r²SCAN gives hexagonal LuNi5 (space group P6/mmm) a reflectance (450 nm) of 60 %, a reflectance (550 nm) of 59 %, a reflectance (633 nm) of 61 % and a reflectance (650 nm) of 62 %.